First-principles data

According to DFT-PBEsol, tetragonal ordered SrIn₂.₅Al₀.₅ [P4/mmm, tetragonal] (wavelength: 532, thickness: 10) has a minimum principal-axis plasma energy ħω_p,min of 6.06 eV, a power reflection coefficient at 532 nm of 83 %, a quasi-static Q_LSPR (−ε1/ε2) at 532 nm of 2.10, a lightness L* of 93, a color coordinate a* of -1 and a b* of 3. According to DFT-PBE, trigonal lithium fluoride (Li₃F₂) [P3̄m1, trigonal] (wavelength: 633, thickness: 10) has a minimum principal-axis plasma energy ħω_p,min of 0.27 eV, an energy width ΔE of the transparent range above the lowest plasmon resonance of 6.82 eV, a power reflection coefficient at 633 nm of 65 %, a quasi-static Q_LSPR (−ε1/ε2) at 633 nm of 6.11, a lightness L* of 84 and a color coordinate a* of 0.00. At the DFT-PBEsol level, tetragonal Sr-Mg-Hg compound SrMg₃Hg [P4/nmm, tetragonal] (wavelength: 300, thickness: 10) shows a minimum principal-axis plasma energy ħω_p,min of 2.36 eV, a power reflection coefficient at 300 nm of 71 %, a quasi-static Q_LSPR (−ε1/ε2) at 300 nm of 2.23, a lightness L* of 90, a color coordinate a* of 1 and a b* of -6. At the r2SCAN+rVV10 level, Li2ZnSi [P63/mmc] shows a minimum principal-axis plasma energy ħω_p,min of 1.77 eV, a solar-weighted absorptance of a planar surface of 62 %, a quasi-static Q_LSPR (−ε1/ε2) at 555 nm of 0.00, a power reflection coefficient at 555 nm of 40 %, a light transmittance τv of a layer of thickness 10 nm under daylight illumination of 35 % and a polarization contrast in reflectance at 555 nm of 8 points. At the DFT-PBEsol level, tetragonal strontium bismuth iodide (SrBiI) [I4/mmm, tetragonal] (wavelength: 633, thickness: 10) shows a minimum principal-axis plasma energy ħω_p,min of 0.43 eV, a power reflection coefficient at 633 nm of 64 %, a quasi-static Q_LSPR (−ε1/ε2) at 633 nm of 0.00, a lightness L* of 64, a color coordinate a* of 27 and a b* of 18. At the DFT-r2SCAN level, Li2CaRh [Fm-3m] shows a minimum principal-axis plasma energy ħω_p,min of 4.52 eV, a solar-weighted absorptance of a planar surface of 37 %, a quasi-static Q_LSPR (−ε1/ε2) at 633 nm of 0.00, a power reflection coefficient at 633 nm of 53 %, a light transmittance τv of a layer of thickness 10 nm under daylight illumination of 17 % and a polarization contrast in reflectance at 633 nm of 0 points. At the DFT-PBE level, cubic Zr-Au-Zn compound ZrAu₂Zn [Fm3̄m, cubic] (wavelength: 633, thickness: 10) shows a minimum principal-axis plasma energy ħω_p,min of 5.26 eV, a lowest plasmon energy ħω_pl of 12.00 eV, an energy width ΔE of the transparent range above the lowest plasmon resonance of 0.00 eV, a power reflection coefficient at 633 nm of 49 %, a quasi-static Q_LSPR (−ε1/ε2) at 633 nm of 0.00 and a lightness L* of 77. According to DFT-PBEsol, Zr4P3Te [P-6m2] (wavelength: 633, thickness: 10) has a minimum principal-axis plasma energy ħω_p,min of 3.20 eV, a second-highest principal plasma energy divided by the highest of 1, a power reflection coefficient at 633 nm of 49 %, a quasi-static Q_LSPR (−ε1/ε2) at 633 nm of 0.00, a lightness L* of 75 and a color coordinate a* of -1. According to DFT-r2SCAN, AuZnAl [F-43m] has a minimum principal-axis plasma energy ħω_p,min of 8.78 eV, a solar-weighted absorptance of a planar surface of 16 %, a quasi-static Q_LSPR (−ε1/ε2) at 633 nm of 4.11, a power reflection coefficient at 633 nm of 90 %, a light transmittance τv of a layer of thickness 10 nm under daylight illumination of 47 % and a polarization contrast in reflectance at 633 nm of 0 points. According to DFT-r2SCAN, hexagonal technetium ruthenium rhodium boride (TcRu₂RhB₆) [P6̄m2, hexagonal] (wavelength: 633, thickness: 10) has a minimum principal-axis plasma energy ħω_p,min of 2.51 eV, a power reflection coefficient at 633 nm of 46 %, a quasi-static Q_LSPR (−ε1/ε2) at 633 nm of 0.00, a lightness L* of 73, a color coordinate a* of 1 and a b* of 1. At the DFT-r2SCAN level, hexagonal CuSe shows a minimum principal-axis plasma energy ħω_p,min of 1.45 eV and a solar-weighted absorptance of a planar surface of 60 %. According to DFT-PBEsol, tetragonal barium rhodium oxide (Ba₂RhO₄) [I4/mmm, tetragonal] (wavelength: 633, thickness: 200) has a minimum principal-axis plasma energy ħω_p,min of 0.44 eV, a second-highest principal plasma energy divided by the highest of 1, an energy width ΔE of the transparent range above the lowest plasmon resonance of 0.00 eV, a power reflection coefficient at 633 nm of 22 %, a quasi-static Q_LSPR (−ε1/ε2) at 633 nm of 0.00 and a lightness L* of 48.